Simulation summary

Calculations on ordered In0.25Ga0.5Al0.25As0.5P0.5 in P2, No. 3 with r2SCAN+D4 (remark: doubtful: it includes the strain energy of another functional's geometry) yield an enthalpy of mixing ΔH_mix from the P-42m end members InGa2AlP4 and InGa2AlAs4 of 6.861 meV atom⁻¹. With hybrid DFT (HSE06), we obtain for InGa2AlAsP3 in Cm (remark: doubtful: it includes the strain energy of another functional's geometry) an enthalpy of mixing ΔH_mix from the P-42m end members InGa2AlP4 and InGa2AlAs4 of 5.610 meV atom⁻¹.